FePdNi4 in F-43m, #216 by PBEsol -> density of states within about 0.2 eV of the Fermi level 1.168 states/eV per atom, spin polarisation near the Fermi level -47.82 %, shear modulus (Hill average) 96.03 GPa, Young's modulus (Hill average) 249.3 GPa, elastic constant C11 315.4 GPa, elastic constant C12 150.8 GPa
YZnSn2 in P4/nmm, #129, (001)-plane biaxial strain: +0.5% by r2SCAN -> density of states within about 0.2 eV of the Fermi level 0.377 states/eV per atom, energy relative to the unstrained cell 0.425 meV/atom, mean in-plane stress, positive in tension 0.619 GPa
BiCuOTe in P4/nmm, #129 by WC -> density of states within about 0.2 eV of the Fermi level 0.118 states/eV per atom
PtPd3 in Pm-3m, #221, in the PtNi3 lattice by LDA -> density of states within about 0.2 eV of the Fermi level 1.301 states/eV per atom, mean Fermi velocity 3.995 10⁵ m/s
antiperovskite Sc3InN in Pm-3m, -1% uniaxial strain along [111] by mBEEF -> density of states within about 0.2 eV of the Fermi level 0.489 states/eV per atom, energy relative to the unstrained cell 1.407 meV/atom, uniaxial stress, positive in tension -2.132 GPa
CuZn3Te4 in P-43m by PBEsol+D3(BJ) -> density of states within about 0.2 eV of the Fermi level 0.499 states/eV per atom
YZnSi in I4_1md, #109 by HSE06 -> density of states within about 0.2 eV of the Fermi level 0.335 states/eV per atom, shear modulus (Hill average) 67.26 GPa, Young's modulus (Hill average) 161.5 GPa, elastic constant C11 173.8 GPa, elastic constant C12 39.78 GPa, elastic constant C13 44.39 GPa
CuAg2Pd in I4/mmm, #139 by PBEsol -> density of states within about 0.2 eV of the Fermi level 0.303 states/eV per atom, shear modulus (Hill average) 39.87 GPa, Young's modulus (Hill average) 109.8 GPa, elastic constant C11 171.2 GPa, elastic constant C12 137.2 GPa, elastic constant C13 133.4 GPa
CuTe2S in Cm, on the lattice of AgTe2S by HSE06 -> density of states within about 0.2 eV of the Fermi level 0.268 states/eV per atom, mean Fermi velocity 5.574 10⁵ m/s
ZnP2 in P6_3/mmc, #194, in the HgP2 lattice by WC -> density of states within about 0.2 eV of the Fermi level 0.140 states/eV per atom
MgSc2B6 in P6/mmm, #191 by r²SCAN+SOC -> density of states within about 0.2 eV of the Fermi level 0.189 states/eV per atom
ZrWO4 in Cmmm, #65 by r2SCAN -> density of states within about 0.2 eV of the Fermi level 0.752 states/eV per atom